{"compound": "θ-CuAl2 with Co substituted on Cu sites at the (112)[1-10] symmetric tilt grain boundary", "system": "replacing Cu at the most open boundary site, coverage of one solute atom per 0.83 nm²", "method": "r2SCAN", "remark": "not checked against measurements", "segregation energy relative to a substitutional site in bulk CuAl2 (negative = favorable segregation) [eV]": 0.10}